Computed values

| formula | case | functional | remark | ΔBE(Hf 4f7/2) vs. the substrate peak [eV] | initial-state component of the Hf 4f7/2 binding energy shift with respect to the substrate line [eV] | final-state relaxation term in BE(Hf 4f7/2) − BE(substrate Hf 4f7/2) [eV] |
|---|---|---|---|---|---|---|
| monoclinic HfO2 (-111) surface after fluorination (18.3 × 10¹⁴ F atoms/cm²) | surface Hf atom (bonded to 3 O and 4 F, and to O of the adsorbate; 2.1 Å below the adsorbate-free surface's top heavy atom) beside intact adsorbed iPrOH, areal coverage of 0.76 per square nanometer | r2SCAN ΔSCF on r2SCAN+rVV10 geometries | its lab check passed, but had no case like this; the surface is metastable, as it has a lower form; a bond of the surface opens; less sure for a transition metal in a compound | 0.97 | 0.74 | 0.23 |